First-principles data

Task: estimate the rev-vdW-DF2 result for Mo2STe3 (P3m1, no. 156) ((0001) in-plane biaxial strain of +2%, no out-of-plane cell relaxation).
Answer: mean nearest-neighbor separation 2.646 angstrom, shortest Mo–neighbor distance in the first coordination shell 2.475 angstrom and first-shell Mo bond distance (max.) 2.747 angstrom

Q: What does rev-vdW-DF2 give for WMoO6 (P21/m, no. 11) ((001) in-plane biaxial strain of +2%, no out-of-plane cell relaxation)?
A: The mean nearest-neighbor separation is 1.792 angstrom, the shortest W–neighbor distance in the first coordination shell is 1.709 angstrom and the first-shell W bond distance (max.) is 2.118 angstrom.

Task: estimate the GGA-PBE result for BaSe (Fm-3m) (on the lattice of BaTe).
Answer: mean nearest-neighbor separation 3.532 angstrom and average distance from the Se site to its 6 nearest neighbors 3.532 angstrom

Q: What does GGA-PBE give for TiSi (Cmmm, no. 65) (+1.5% [001] uniaxial strain, lateral dimensions fixed)?
A: The mean nearest-neighbor separation is 2.653 angstrom, the shortest Si–neighbor distance in the first coordination shell is 2.653 angstrom and the first-shell Si bond distance (max.) is 2.859 angstrom.